{"compound": "Si", "space_group": "Fd-3m", "system": "Pt on Si's site at the 90° Shockley partial, Burgers vector 1/6⟨112⟩, line along ⟨110⟩, glide plane (111), core structure: glide set, with the double-period reconstruction, one defect per 15.4 Å of line", "method": "dielectric-dependent r²SCAN hybrid on r²SCAN geometries", "remark": "the same calculation in r2SCAN missed its lab check", "dislocation binding energy of the defect with charge 0, positive if attractive [eV]": 1.15}
{"compound": "SiC", "space_group": "F-43m", "system": "C vacancy at the Si core of the Lomer edge dislocation, Burgers vector 1/2⟨110⟩, line along ⟨110⟩, glide plane (001), core structure: 5/7 ring, one defect per 12.3 Å of line", "method": "HSE06 on r²SCAN geometries", "remark": "the same calculation in r2SCAN missed its lab check in Si; the crystal between the cell's cores is strongly sheared", "binding energy to the dislocation (positive = attractive) at a Fermi level 0.34 eV above the VBM [eV]": 1.54, "binding energy to the dislocation (positive = attractive) at a Fermi level 2.18 eV above the VBM [eV]": 2.27}